Calculations on holes in BiAsTe3 (P2_1/m) with r2SCAN + SOC (remark: The undoped crystal's own electrons and holes change the coefficient by 10 μV/K or more up to 10¹⁸ per cm³ at 300 K, up to 10²⁰ at 600 K and up to 10²⁰ at 900 K, and the second set's often at heavier doping and lower temperature too. Those values, of which some even have their sign reversed, hang on the gap, and on giving electrons and holes the same relaxation time. r2SCAN usually makes a gap too narrow. HSE06 gives these bands a gap of 0.40 eV) yield a Seebeck coefficient at 900 K and a carrier concentration of 1e+19 cm⁻³ of -35 μV K⁻¹.

With HSE06 + SOC, we obtain for electrons in Cd2SnSiAs4 (I-42m) a Seebeck coefficient at 900 K and a carrier concentration of 1e+18 cm⁻³ of -108 μV K⁻¹, a Seebeck coefficient at 900 K and a carrier concentration of 1e+19 cm⁻³ of -167 μV K⁻¹ and a Seebeck coefficient at 900 K and a carrier concentration of 1e+20 cm⁻³ of -132 μV K⁻¹.

With r2SCAN + SOC, we obtain for electrons in Bi3AsTe6 (R3m) (remark: The undoped crystal's own electrons and holes change the coefficient by 10 μV/K or more up to 10¹⁹ per cm³ at 300 K, up to 10¹⁹ at 600 K and up to 10²⁰ at 900 K, and the second set's often at heavier doping and lower temperature too. Those values, of which some even have their sign reversed, hang on the gap, and on giving electrons and holes the same relaxation time. r2SCAN usually makes a gap too narrow. HSE06 gives these bands a gap of 0.07 eV) a Seebeck coefficient at 900 K and a carrier concentration of 1e+18 cm⁻³ of -13 μV K⁻¹ and a Seebeck coefficient at 900 K and a carrier concentration of 1e+19 cm⁻³ of -29 μV K⁻¹.

With r2SCAN + SOC, we obtain for holes in TaPtS5 (Cmcm) (remark: The undoped crystal's own electrons and holes change the coefficient by 10 μV/K or more up to 10²⁰ per cm³ at 300 K, up to 10²¹ at 600 K and up to 10²¹ at 900 K, and the second set's often at heavier doping and lower temperature too. Those values hang on the overlap, and on giving electrons and holes the same relaxation time. r2SCAN can close a real gap. HSE06 gives these bands no gap) a Seebeck coefficient at 900 K and a carrier concentration of 1e+18 cm⁻³ of 5 μV K⁻¹ and a Seebeck coefficient at 900 K and a carrier concentration of 1e+20 cm⁻³ of 6 μV K⁻¹.

With HSE06 + SOC, we obtain for holes in Zn2InGaO5 (P6_3/mmc) a Seebeck coefficient at 900 K and a carrier concentration of 1e+18 cm⁻³ of 877 μV K⁻¹, a Seebeck coefficient at 900 K and a carrier concentration of 1e+19 cm⁻³ of 679 μV K⁻¹, a Seebeck coefficient at 900 K and a carrier concentration of 1e+20 cm⁻³ of 480 μV K⁻¹ and a Seebeck coefficient at 900 K and a carrier concentration of 1e+21 cm⁻³ of 284 μV K⁻¹.

Calculations on holes in Ba3ZnTa2O9 (P-3m1) with HSE06 + SOC yield a Seebeck coefficient at 900 K and a carrier concentration of 1e+18 cm⁻³ of 862 μV K⁻¹, a Seebeck coefficient at 900 K and a carrier concentration of 1e+19 cm⁻³ of 664 μV K⁻¹, a Seebeck coefficient at 900 K and a carrier concentration of 1e+20 cm⁻³ of 465 μV K⁻¹ and a Seebeck coefficient at 900 K and a carrier concentration of 1e+21 cm⁻³ of 267 μV K⁻¹.

Calculations on electrons in LaLuO3 (R-3c) with HSE06 + SOC yield a Seebeck coefficient at 900 K and a carrier concentration of 1e+18 cm⁻³ of -663 μV K⁻¹, a Seebeck coefficient at 900 K and a carrier concentration of 1e+19 cm⁻³ of -466 μV K⁻¹, a Seebeck coefficient at 900 K and a carrier concentration of 1e+20 cm⁻³ of -283 μV K⁻¹ and a Seebeck coefficient at 900 K and a carrier concentration of 1e+21 cm⁻³ of -147 μV K⁻¹.

Calculations on holes in hexagonal ZnIn2S4 (P-3m1) with r2SCAN + SOC (remark: The undoped crystal's own electrons and holes change the coefficient by 10 μV/K or more up to 10¹⁹ per cm³ at 600 K and up to 10²⁰ at 900 K, and the second set's often at heavier doping and lower temperature too. Those values, of which some even have their sign reversed, hang on the gap, and on giving electrons and holes the same relaxation time. r2SCAN usually makes a gap too narrow. HSE06 gives these bands a gap of 1.00 eV) yield a Seebeck coefficient at 900 K and a carrier concentration of 1e+19 cm⁻³ of -3 μV K⁻¹.

With r2SCAN + SOC, we obtain for holes in Ge5Te4Se (C2/m) (remark: The undoped crystal's own electrons and holes change the coefficient by 10 μV/K or more up to 10¹⁸ per cm³ at 300 K, up to 10¹⁹ at 600 K and up to 10²⁰ at 900 K, and the second set's often at heavier doping and lower temperature too. Those values hang on the gap, and on giving electrons and holes the same relaxation time. r2SCAN usually makes a gap too narrow. HSE06 gives these bands a gap of 0.27 eV) a Seebeck coefficient at 900 K and a carrier concentration of 1e+18 cm⁻³ of 44 μV K⁻¹ and a Seebeck coefficient at 900 K and a carrier concentration of 1e+19 cm⁻³ of 76 μV K⁻¹.

Calculations on holes in Sr4Cu2O7 (P21/c) with r2SCAN + SOC (remark: The undoped crystal's own electrons and holes change the coefficient by 10 μV/K or more up to 10¹⁹ per cm³ at 900 K, and the second set's often at heavier doping and lower temperature too. Those values hang on the gap, and on giving electrons and holes the same relaxation time. r2SCAN usually makes a gap too narrow) yield a Seebeck coefficient at 900 K and a carrier concentration of 1e+18 cm⁻³ of 146 μV K⁻¹.

With HSE06 + SOC, we obtain for holes in ABW-type CsAlSiO4 a Seebeck coefficient at 900 K and a carrier concentration of 1e+18 cm⁻³ of 835 μV K⁻¹, a Seebeck coefficient at 900 K and a carrier concentration of 1e+19 cm⁻³ of 636 μV K⁻¹, a Seebeck coefficient at 900 K and a carrier concentration of 1e+20 cm⁻³ of 438 μV K⁻¹ and a Seebeck coefficient at 900 K and a carrier concentration of 1e+21 cm⁻³ of 240 μV K⁻¹.

Calculations on electrons in AuAsTeO6 (P-31c) with r2SCAN + SOC (remark: The undoped crystal's own electrons and holes change the coefficient by 10 μV/K or more up to 10²⁰ per cm³ at 300 K, up to 10²⁰ at 600 K and up to 10²⁰ at 900 K, and the second set's often at heavier doping and lower temperature too. Those values, of which some even have their sign reversed, hang on the overlap, and on giving electrons and holes the same relaxation time. r2SCAN can close a real gap) yield a Seebeck coefficient at 900 K and a carrier concentration of 1e+18 cm⁻³ of -3 μV K⁻¹, a Seebeck coefficient at 900 K and a carrier concentration of 1e+19 cm⁻³ of -3 μV K⁻¹ and a Seebeck coefficient at 900 K and a carrier concentration of 1e+20 cm⁻³ of -9 μV K⁻¹.